an O dangling bond (backed by one Si) near the interface of SiO2 on Si(001) (model 4), 7.4 Å into the amorphous SiO2 from interface 1
functional: DFT-HSE06
remark: one site in one model; shallow levels aren't counted
stable defect charge at E_F − E_V = 0, with E_V that of Si: 0.00 e
equilibrium defect charge for the Fermi level at E_C of Si: -1 e